Calculated properties

Compound, System, Method, Remark, Os(center)–F(ligand) distance [angstrom], F-Os-F bond angle (min.) [degrees], Largest ∠F–Os–F [degrees]
gaseous OsF4⁺, "quartet, cation of: osmium tetrafluoride", ωB97X-D3(BJ), a ground state's spin is unsure, 1.795, 90, 180